With r2SCAN+rVV10, we obtain for BaPdAgSb₂ [No. 129] a CIELAB lightness L* of 66, an a* (CIELAB colour) of 8, a CIELAB b* of -4 and a C*ab of 9.

Calculations on ScHfTi [Cmcm] with r²SCAN yield a CIELAB lightness L* of 80, an a* (CIELAB colour) of 0.00, a CIELAB b* of 3 and a C*ab of 3.

Calculations on Pd₇CuAs₂ [No. 139] with r²SCAN yield a CIELAB lightness L* of 78, an a* (CIELAB colour) of 3, a CIELAB b* of -1 and a C*ab of 3.

Calculations on Pd₉Al₂Sb [No. 123] with r²SCAN yield a CIELAB lightness L* of 83, an a* (CIELAB colour) of 0.00, a CIELAB b* of -1 and a C*ab of 1.